{"compound": "Pt₄Sn (1 0 1)", "space_group": "No. 87", "system": "t_film = 10.2 Å", "method": "GGA-PBEsol", "work function φ [eV]": 4.98}
{"compound": "Ti₄GaC₂S (112̄0)", "space_group": "No. 187", "system": "t_film = 4.7 Å", "method": "r²SCAN+D3(BJ)-ATM", "work function φ [eV]": 3.80}
{"compound": "TaVMoC2", "space_group": "R3m", "system": "(11-20) surface, 9.1 Å film", "method": "optB88-vdW", "work function φ [eV]": 4.20}
{"compound": "Pd₅Ni₂ (1 0 0)", "space_group": "No. 139", "system": "t_film = 5.4 Å", "method": "GGA-PBEsol", "remark": "doubtful: the cells may differ in a second way, such as a distortion that only some of them made, so their differences needn't come from the stated change", "work function φ [eV]": 5.01}
{"compound": "Nb₃W₄Mo₄ (1 1 0)", "space_group": "No. 12", "system": "t_film = 8.9 Å", "method": "r²SCAN+D3(BJ)", "work function φ [eV]": 4.40}
{"compound": "Ni5CuAl4", "space_group": "P4/mmm", "system": "(110) surface, 8.1 Å film", "method": "HSEsol", "work function φ [eV]": 4.85}
{"compound": "Fe3Ir", "space_group": "R-3m", "system": "(0001) surface, 4.3 Å film", "method": "GGA-PBEsol", "work function φ [eV]": 4.36}
{"compound": "TiNb₄Ge₃ (1 0 1)", "space_group": "No. 140", "system": "t_film = 11.2 Å", "method": "HSE", "work function φ [eV]": 4.09}
{"compound": "Pt₂NiAl₄ (101̄0)", "space_group": "No. 166", "system": "t_film = 6.0 Å", "method": "GGA-PBEsol", "work function φ [eV]": 4.34}
{"compound": "CaPd₂Sn (101̄0)", "space_group": "No. 194", "system": "t_film = 3.9 Å", "method": "HSE", "remark": "doubtful", "work function φ [eV]": 3.45}
{"compound": "SrRhGe₃ (1 0 0)", "space_group": "No. 107", "system": "t_film = 4.4 Å", "method": "HSE", "work function φ [eV]": 3.87}
{"compound": "TiNb3C2As2", "space_group": "P3m1", "system": "(11-20) surface, 8.2 Å film", "method": "GGA-PBEsol", "work function φ [eV]": 4.09}
{"compound": "Sc₅ZrRh₆ (0 1 0)", "space_group": "No. 65", "system": "t_film = 6.7 Å", "method": "HSE", "work function φ [eV]": 3.97}
{"compound": "Ag₄Zn₂Ga₅ (0 0 1)", "space_group": "No. 12", "system": "t_film = 12.6 Å", "method": "LDA", "work function φ [eV]": 4.68}
{"compound": "LaYRuCu", "system": "(110)-oriented film, t ≈ 7 Å, outermost Cu atoms replaced with Au", "method": "WC", "work function φ [eV]": 3.31}
{"compound": "Zr3FeN", "space_group": "Cmcm", "system": "(110) surface, 12.5 Å film", "method": "r²SCAN", "work function φ [eV]": 3.02}